Calculated properties

## triclinic MoTa4 (space group P-1)
HSE06 results
density of electronic states g(E) within roughly 0.4 eV on either side of the Fermi level: 0.754 states/eV per atom